{"compound": "Ag2PdRuF8", "space_group": "P-1", "method": "DFT-r2SCAN", "bulk modulus B0 [GPa]": 37}